Computed values

A Ga atom (bonded to 4 O at 1.81 to 1.87 Å) in amorphous Ga-Zn oxide (Ga:Zn = 1:2) (defect-free, quenched sample 7) was studied in r²SCAN with semicore states (remark: such values missed their lab check; a learned potential made the glass), where its C_Q (e²qQ/h) of ⁷¹Ga equals 12.7 MHz. A Ga atom (bonded to 4 O at 1.84 to 1.93 Å) in a-InGaZnO (In:Ga:Zn = 2:1:2) (pristine structure from quench run 5) was studied in LAK on r²SCAN geometries (remark: such values missed their lab check; a learned potential made the glass), where its C_Q (e²qQ/h) of ⁷¹Ga equals 17.3 MHz. A Ga atom (bonded to 4 O; 3.90 Å from the defect) at interstitial H (charge -1; as a hydroxyl; nearest metals Ga at 2.4 Å, In at 2.6 Å, Ga at 2.8 Å, In at 3.0 Å and In at 3.1 Å) in amorphous oxide of In and Ga in the atomic ratio 2:1 was studied in LAK on r²SCAN geometries (remark: such values missed their lab check; a learned potential made the glass; metals trap two of the electrons, and in HSE06 such forms are almost never as stable as charge +1), where its C_Q (e²qQ/h) of ⁷¹Ga equals -15.0 MHz. A Ga atom (bonded to 5 O at 1.90 to 2.00 Å) in amorphous In-Ga-Zn oxide (In:Ga:Zn = 2:3:1) (defect-free, quenched sample 4) was studied in r²SCAN with semicore states (remark: such values missed their lab check; a learned potential made the glass), where its C_Q (e²qQ/h) of ⁷¹Ga equals -17.0 MHz. Within LAK on r²SCAN geometries, a Ga atom (neighbours O at 1.81, 1.82 and 1.93 Å; H at 1.65 Å; nearest metal Zn at 3.00 Å; 1.65 Å from the defect) at an O vacancy holding two H (charge +2; as one H on metal and a hydroxyl; the missing O was bonded to 1 Ga and 2 Zn; nearest metals Ga at 1.7 Å, Zn at 2.1 Å, Zn at 2.1 Å, Zn at 2.9 Å and Zn at 3.8 Å) in amorphous oxide of Ga and Zn in the atomic ratio 1:1 (remark: such values missed their lab check; a learned potential made the glass) is found to have a C_Q (e²qQ/h) of ⁷¹Ga of 14.7 MHz and an EFG tensor asymmetry of 0.75. Within HSE06 on r²SCAN geometries, a Ga atom (bonded to 4 O; 3.90 Å from the defect) at an O vacancy holding two H (charge +2; as one H on metal and a hydroxyl; the missing O was bonded to 1 In, 1 Ga and 2 Zn; nearest metals Ga at 1.9 Å, Zn at 2.0 Å, In at 2.6 Å, Ga at 3.3 Å and Zn at 3.5 Å) in amorphous In-Ga-Zn oxide (In:Ga:Zn = 1:1:4) (remark: such values missed their lab check; a learned potential made the glass; the structure isn't a minimum in HSE06) is found to have a C_Q (e²qQ/h) of ⁷¹Ga of -15.4 MHz. Within r²SCAN, a Ga atom (neighbours O at 1.85, 1.87, 1.87 and 1.90 Å; nearest metal Ga at 3.09 Å; 2.34 Å from the defect) at an O vacancy (charge +2; the missing O was bonded to 1 In and 2 Ga; nearest metals Ga at 2.0 Å, Ga at 2.3 Å, In at 2.5 Å, Ga at 2.9 Å and Ga at 3.1 Å) in amorphous oxide of In and Ga in the atomic ratio 1:2 (remark: such values missed their lab check; a learned potential made the glass) is found to have a C_Q (e²qQ/h) of ⁷¹Ga of 34.4 MHz and an EFG tensor asymmetry of 0.12. A Ga atom (bonded to 4 O; 3.60 Å from the defect) at an O vacancy holding two H (charge +2; as one H on metal and a hydroxyl; the missing O was bonded to 2 Ga and 1 Zn; nearest metals Ga at 1.7 Å, Zn at 2.0 Å, Ga at 2.9 Å, Zn at 3.0 Å and Ga at 3.3 Å) in amorphous oxide of Ga and Zn in the atomic ratio 1:5 was studied in HSE06 on r²SCAN geometries (remark: such values missed their lab check; a learned potential made the glass), where its C_Q (e²qQ/h) of ⁷¹Ga equals -11.0 MHz. A Ga atom (bonded to 4 O; 3.73 Å from the defect) at an O vacancy (charge +2; the missing O was bonded to 1 In and 2 Ga; nearest metals Ga at 2.1 Å, Ga at 2.4 Å, In at 2.5 Å, Ga at 3.6 Å and Ga at 3.6 Å) in amorphous oxide of In and Ga in the atomic ratio 1:5 was studied in r²SCAN (remark: such values missed their lab check; a learned potential made the glass; includes a lasting rearrangement of the glass), where its C_Q (e²qQ/h) of ⁷¹Ga equals -10.5 MHz and its EFG tensor asymmetry equals 0.48. A Ga atom (bonded to 5 O; 2.92 Å from the defect) at interstitial H (charge -1; as H on metal; nearest metals In at 1.8 Å, Ga at 2.9 Å, Ga at 3.0 Å, Ga at 3.2 Å and Ga at 3.3 Å) in amorphous oxide of In and Ga in the atomic ratio 1:1 was studied in LAK on r²SCAN geometries (remark: such values missed their lab check; a learned potential made the glass; usually not the lowest form at this charge), where its C_Q (e²qQ/h) of ⁷¹Ga equals 17.3 MHz. A Ga atom (bonded to 5 O at 1.87 to 1.97 Å) in am-Ga2O3 (pristine structure from quench run 8) was studied in r²SCAN with semicore states (remark: such values missed their lab check; a learned potential made the glass), where its C_Q (e²qQ/h) of ⁷¹Ga equals -11.4 MHz. Within r²SCAN, a Ga atom (bonded to 4 O; 3.30 Å from the defect) at an O vacancy holding one H (charge -1; as H on metal; the missing O was bonded to 3 Ga; nearest metals Ga at 1.5 Å, Ga at 2.1 Å, Ga at 2.4 Å, Ga at 3.7 Å and Ga at 3.8 Å) in amorphous In-Ga-Zn oxide (In:Ga:Zn = 1:4:1) (remark: such values missed their lab check; a learned potential made the glass; metals trap two of the electrons, and in HSE06 such forms are almost never as stable as charge +1) is found to have a C_Q (e²qQ/h) of ⁷¹Ga of 27.0 MHz and an EFG tensor asymmetry of 0.34. Within r²SCAN, a Ga atom (bonded to 4 O; 3.92 Å from the defect) at interstitial H (charge -1; as a hydroxyl; nearest metals Zn at 2.5 Å, In at 2.5 Å, Zn at 2.5 Å, In at 2.6 Å and Zn at 2.6 Å) in amorphous InGaZnO4 quenched at 3 K/ps (remark: such values missed their lab check; a learned potential made the glass; it may ionize in a larger cell; metals trap two of the electrons, and in HSE06 such forms are almost never as stable as charge +1; includes a lasting rearrangement of the glass) is found to have a C_Q (e²qQ/h) of ⁷¹Ga of 13.4 MHz and an EFG tensor asymmetry of 0.28. A Ga atom (bonded to 4 O at 1.81 to 1.94 Å) in amorphous In-Ga-Zn oxide (In:Ga:Zn = 1:2:1) (defect-free, quenched sample 6) was studied in LAK on r²SCAN geometries (remark: such values missed their lab check; a learned potential made the glass), where its C_Q (e²qQ/h) of ⁷¹Ga equals 18.4 MHz. Within r²SCAN with semicore states, a Ga atom (bonded to 4 O at 1.81 to 1.86 Å) in amorphous In-Ga-Zn oxide (In:Ga:Zn = 1:3:6) (defect-free, quenched sample 8) (remark: such values missed their lab check; a learned potential made the glass) is found to have a C_Q (e²qQ/h) of ⁷¹Ga of 19.2 MHz. Within HSE06 on r²SCAN geometries, a Ga atom (bonded to 4 O; 3.54 Å from the defect) at interstitial H (charge -1; as a hydroxyl; nearest metals Zn at 2.4 Å, Ga at 2.4 Å, Ga at 2.4 Å, Zn at 2.5 Å and Ga at 2.6 Å) in amorphous oxide of Ga and Zn in the atomic ratio 2:1 (remark: such values missed their lab check; a learned potential made the glass; metals trap two of the electrons; includes a lasting rearrangement of the glass; the sign means little, as η is near 1) is found to have a C_Q (e²qQ/h) of ⁷¹Ga of 14.4 MHz. Within LAK on r²SCAN geometries, a Ga atom (with a share of the trapped electrons; neighbours O at 1.89, 1.91 and 1.91 Å; nearest metal In at 2.68 Å; 1.81 Å from the defect) at an O vacancy holding one H (charge -1; as H on metal; the missing O was bonded to 1 In, 2 Ga and 1 Zn; nearest metals Ga at 1.8 Å, In at 1.9 Å, Ga at 2.3 Å, Zn at 2.3 Å and Ga at 3.5 Å) in a-InGaZnO (In:Ga:Zn = 3:2:1) (remark: such values missed their lab check; a learned potential made the glass; metals trap two of the electrons, and in HSE06 such forms are almost never as stable as charge +1) is found to have a C_Q (e²qQ/h) of ⁷¹Ga of -18.6 MHz and an EFG tensor asymmetry of 0.43. A Ga atom (bonded to 5 O at 1.86 to 2.00 Å) in amorphous oxide of Ga and Zn in the atomic ratio 5:1 (pristine structure from quench run 4) was studied in LAK on r²SCAN geometries (remark: such values missed their lab check; a learned potential made the glass), where its C_Q (e²qQ/h) of ⁷¹Ga equals -14.7 MHz. A Ga atom (bonded to 4 O; 3.70 Å from the defect) at an O vacancy holding two H (charge +2; as one H on metal and a hydroxyl; the missing O was bonded to 2 In and 2 Ga; nearest metals Ga at 1.8 Å, In at 2.4 Å, Ga at 2.4 Å, In at 2.4 Å and Ga at 3.4 Å) in amorphous oxide of In and Ga in the atomic ratio 3:1 was studied in r²SCAN (remark: such values missed their lab check; a learned potential made the glass), where its C_Q (e²qQ/h) of ⁷¹Ga equals -12.5 MHz and its EFG tensor asymmetry equals 0.52.